Calculated properties

According to r²SCAN+U, K2NiF5 [P21/c] has a largest local moment of 0.91 Bohr magnetons, a μ_0M of 0.00 T and a min(E_non-FM) − E_FM of -42 meV per magnetic atom. At the r²SCAN with independent particles and G0W0's gap level, ScAsP4 [P2_1/m, monoclinic] shows a high-frequency dielectric constant ε_∞ in the independent-particle approximation of 14.13, a difference in optical absorption threshold between polarizations of 0.30 eV and a theoretical maximum solar cell efficiency for a film 500 nm thick of 18.9 %.